First-principles data

At the PBEsol level, the (001) monoclinic Pd8NbTi2 surface (#12) (18.0 Å thick film) shows a surface energy per unit area of 2.04 J/m^2.
According to r²SCAN+rVV10+SOC, the (110) surface of Sc3In2Te6 (C2/m) (11.9 Å film) has an E_vac − E_CBM of 4.66 eV.